Calculated properties

Calculations on W7Co6 [R-3m] with r2SCAN meta-GGA yield an imaginary part of the interband dielectric function at 3 eV of 24 and an imaginary part of the interband dielectric function at 5 eV of 14. With r2SCAN meta-GGA, we obtain for Sr2AuGe [P21/m] an imaginary part of the interband dielectric function at 0.5 eV of 11, an imaginary part of the interband dielectric function at 0.75 eV of 10, an imaginary part of the interband dielectric function at 1 eV of 15, an imaginary part of the interband dielectric function at 1.25 eV of 13, an imaginary part of the interband dielectric function at 1.5 eV of 21 and an imaginary part of the interband dielectric function at 2 eV of 14. Calculations on Y3Mg3Pd2Al [P-62m] with r2SCAN meta-GGA yield an imaginary part of the interband dielectric function at 0.5 eV of 81, an imaginary part of the interband dielectric function at 0.75 eV of 48, an imaginary part of the interband dielectric function at 1 eV of 31, an imaginary part of the interband dielectric function at 1.25 eV of 27, an imaginary part of the interband dielectric function at 1.5 eV of 22 and an imaginary part of the interband dielectric function at 2 eV of 19. With r2SCAN meta-GGA, we obtain for V5Mo2Al [I4/mmm] an imaginary part of the interband dielectric function at 3 eV of 27 and an imaginary part of the interband dielectric function at 5 eV of 10. With r2SCAN+rVV10, we obtain for CaSbSe2F [P4/nmm] an imaginary part of the interband dielectric function at 3 eV of 4.0 and an imaginary part of the interband dielectric function at 5 eV of 3.3. With r2SCAN meta-GGA, we obtain for Ti2CAs [R3m] an imaginary part of the interband dielectric function at 3 eV of 16 and an imaginary part of the interband dielectric function at 5 eV of 13. Calculations on Pt5B2 [C2/c] with r2SCAN meta-GGA yield an imaginary part of the interband dielectric function at 0.5 eV of 95, an imaginary part of the interband dielectric function at 0.75 eV of 71, an imaginary part of the interband dielectric function at 1 eV of 46, an imaginary part of the interband dielectric function at 1.25 eV of 33, an imaginary part of the interband dielectric function at 1.5 eV of 28 and an imaginary part of the interband dielectric function at 2 eV of 19. With r2SCAN meta-GGA, we obtain for Sr2PtP3 [Fmmm] an imaginary part of the interband dielectric function at 0.5 eV of 9.2, an imaginary part of the interband dielectric function at 0.75 eV of 23, an imaginary part of the interband dielectric function at 1 eV of 9.7, an imaginary part of the interband dielectric function at 1.25 eV of 9.0, an imaginary part of the interband dielectric function at 1.5 eV of 10 and an imaginary part of the interband dielectric function at 2 eV of 14. Calculations on HfTiAs2 [P-3m1] with r2SCAN meta-GGA yield an imaginary part of the interband dielectric function at 3 eV of 13 and an imaginary part of the interband dielectric function at 5 eV of 7.7. With r2SCAN meta-GGA, we obtain for CaPd4Al8 [I4/mmm] an imaginary part of the interband dielectric function at 0.5 eV of 63, an imaginary part of the interband dielectric function at 0.75 eV of 41, an imaginary part of the interband dielectric function at 1 eV of 35, an imaginary part of the interband dielectric function at 1.25 eV of 37, an imaginary part of the interband dielectric function at 1.5 eV of 28 and an imaginary part of the interband dielectric function at 2 eV of 14. Calculations on Ir3PtCu2B3 [Amm2] with r2SCAN meta-GGA yield an imaginary part of the interband dielectric function at 0.5 eV of 38, an imaginary part of the interband dielectric function at 0.75 eV of 29, an imaginary part of the interband dielectric function at 1 eV of 25, an imaginary part of the interband dielectric function at 1.25 eV of 25, an imaginary part of the interband dielectric function at 1.5 eV of 26 and an imaginary part of the interband dielectric function at 2 eV of 21. With r2SCAN meta-GGA, we obtain for Ca3Sc2TaN6 [C2/m] an imaginary part of the interband dielectric function at 3 eV of 6.2 and an imaginary part of the interband dielectric function at 5 eV of 3.3. With r2SCAN meta-GGA, we obtain for YNiP [P63/mmc] an imaginary part of the interband dielectric function at 3 eV of 6.8 and an imaginary part of the interband dielectric function at 5 eV of 9.1. Calculations on SrPd5P2 [Immm] with r2SCAN meta-GGA yield an imaginary part of the interband dielectric function at 0.5 eV of 64, an imaginary part of the interband dielectric function at 0.75 eV of 37, an imaginary part of the interband dielectric function at 1 eV of 21, an imaginary part of the interband dielectric function at 1.25 eV of 15, an imaginary part of the interband dielectric function at 1.5 eV of 13 and an imaginary part of the interband dielectric function at 2 eV of 13. Calculations on TiVW2 [Immm] with r2SCAN meta-GGA yield an imaginary part of the interband dielectric function at 3 eV of 18 and an imaginary part of the interband dielectric function at 5 eV of 20. With r2SCAN meta-GGA, we obtain for Ca3Au4P2 [C2/m] an imaginary part of the interband dielectric function at 0.5 eV of 6.4, an imaginary part of the interband dielectric function at 0.75 eV of 4.0, an imaginary part of the interband dielectric function at 1 eV of 3.4, an imaginary part of the interband dielectric function at 1.25 eV of 3.5, an imaginary part of the interband dielectric function at 1.5 eV of 6.0 and an imaginary part of the interband dielectric function at 2 eV of 19.